Compound & System & Theory & Remark & lg(r/s⁻¹) per vacant site for reaction from the gas phase at 400 °C and 1 Torr & lg(r/s⁻¹) per vacant site for reaction from the gas phase at 600 °C and 1 Torr & lg(r/s⁻¹) per vacant site for reaction from the gas phase at 800 °C and 1 Torr & lg(r/s⁻¹) per vacant site for reaction from the gas phase at 1000 °C and 1 Torr \\
\hline
H-Si(111) surface & reaction SiHCl3(g) + H* → SiHCl2* + HCl(g) (exchange with a surface group; the two bonds swap partners) at a surface Si atom, periodic cell with a 1.15 nm² cross section & transition-state theory on RPBE//r2SCAN+rVV10 & not checked against measurements & -19.0 & -14.2 & -11.1 & -9.0 \\